DFT results

| crystal | system | method | remark | result |
|---|---|---|---|---|
| free-standing HfO<sub>2</sub> slab (parent phase: polar orthorhombic Pca21, orientation: (100), cation layers: 6) | bare 1×2 slab, polar axis along c | r2SCAN+rVV10 | not checked against measurements; the k-mesh can miss a band edge | VBM depth below the mean vacuum level of the two faces 7.66 eV; mean electron affinity of the two faces 3.38 eV; calculated E<sub>g</sub> (counting any surface states) 4.29 eV |
| unsupported (010) nanosheet comprising 6 cationic layers of m-ZrO<sub>2</sub> (P21/c) | adsorbate-free (2 × 1) surface unit cell | one-shot HSE06 on r2SCAN+rVV10 orbitals and geometries | this method missed its lab check; the k-mesh can miss a band edge | ionisation energy I from bulk E<sub>v</sub> (mean of top and bottom faces) 8.81 eV |
| free-standing Hf<sub>0.5</sub>Zr<sub>0.5</sub>O<sub>2</sub> slab (parent phase: antipolar orthorhombic Pbca, orientation: (201), cation layers: 3) | indexing cell: 10.0 × 5.2 × 5.1 Å, cation order: alternating Hf/Zr planes, adsorbates: none | one-shot HSE06 on r2SCAN+rVV10 orbitals and geometries | not checked against measurements; the film left that phase as it relaxed, and what it became depends on the search; the k-mesh can miss a band edge | surface ionization potential on the side where the vacuum level lies higher 7.63 eV; ionization potential (IP) at the face with the lower vacuum level 7.59 eV; electron affinity (EA) at the higher-vacuum-level face 2.17 eV; depth of the conduction band minimum below the lower of the two surface vacuum levels 2.13 eV; calculated E<sub>g</sub> (counting any surface states) 5.46 eV |